First-principles data

1. low-density amorphous InGaZnO4 (5.53 g/cm³), In atom (neighbours O at 2.14, 2.14, 2.19, 2.31 and 2.38 Å; H at 1.81 Å; nearest metal Zn at 3.17 Å; 1.81 Å from the defect) at interstitial H (charge -1; as H on metal; nearest metals In at 1.8 Å, In at 2.0 Å, In at 3.3 Å, Zn at 3.4 Å and Ga at 3.4 Å): HSE06 on r2SCAN geometries (remark: such values missed their lab check, which had only other elements; a learned potential made the glass; usually not the lowest form at this charge) indium-115 quadrupolar coupling C_Q -160 MHz, asymmetry η_Q of the quadrupole coupling tensor 0.28